DFT results

PBE+D3(BJ) gives ordered SnS$_{1.25}$Se$_{0.75}$ [P1] a lattice constant a of 3.734 Å, a lattice constant b of 6.458 Å and a lattice constant c of 12.36 Å.
r2SCAN+D3(BJ) predicts that substitutional Ta on the W site (Ta$_{\mathrm{W}}$) (site 3 of 4) in ordered WS$_{0.75}$Te$_{1.25}$ [Pm] (12.5% Ta-doped) has a lattice constant a of 6.026 Å, a lattice constant b of 3.357 Å, a lattice constant c of 14.31 Å, a mean distance from the doped site to its 8 nearest neighbours of 2.736 Å and a change in volume per atom of 0.501 %.
PBEsol gives O substituting for N in Ti4BNS2 [P-3m1] (1 in 4) a lattice constant a of 3.203 Å, a lattice constant c of 11.08 Å, a mean distance from the doped site to its 6 nearest neighbours of 2.160 Å and a change in volume per atom of 0.275 %.
PBEsol gives ordered In$_{0.5}$Al$_{0.5}$Sb [R3m] (+0.75% biaxial epitaxial strain on (0001), i.e. {111} referred to the cubic parent cell) a lattice constant a of 4.518 Å and a lattice constant c of 21.87 Å.
PBEsol predicts that WSiC$_{2}$ [P3m1] has a lattice constant a of 3.090 Å and a lattice constant c of 11.08 Å.
r2SCAN gives substitutional C on the P site (C$_{\mathrm{P}}$) (next to 4 Mo and 2 W) in TaWMoP$_{3}$ [Amm2] (6.67% C-doped) a lattice constant a of 3.200 Å, a lattice constant b of 3.244 Å, a lattice constant c of 16.92 Å, a mean distance from the doped site to its 6 nearest neighbours of 2.340 Å and a change in volume per atom of -1.792 %.
r2SCAN+D3(BJ) predicts that TaZrS$_{4}$ [P2/m] has a lattice constant a of 5.873 Å, a lattice constant b of 3.492 Å and a lattice constant c of 6.091 Å.
r2SCAN gives substitutional Hg on the Ga site (Hg$_{\mathrm{Ga}}$) (site 1 of 3) in In$_{2}$Ga$_{5}$P$_{7}$ [Imm2] (10% Hg-doped) a lattice constant a of 3.966 Å, a lattice constant b of 27.97 Å, a lattice constant c of 5.559 Å, a mean distance from the doped site to its 4 nearest neighbours of 2.509 Å and a change in volume per atom of 1.410 %.